Ge(100)-(2×1), with one H on each dimer atom versus methylated amorphous SiO2 (a model of SiOCH), with 2.8 Si-CH3 and 1.4 OH per nm², initial uptake of bis(ethylcyclopentadienyl)ruthenium with no inhibitor, precursor at 10 Pa by transition-state theory on r²SCAN+rVV10 (no better than guessing on published processes) (remark: this method missed its lab check on sticking probabilities; first steps on ideal surfaces, not a film's selectivity; one patch of a glass that a learned potential made; the slab may have a lower form; this approach missed its lab check on selectivity; uptake on SiOCH may be too high) -> log10(uptake rate on H-terminated Ge / uptake rate on SiOCH) at 250 °C 1.7, log10(uptake rate on H-terminated Ge / uptake rate on SiOCH) at 350 °C 1.5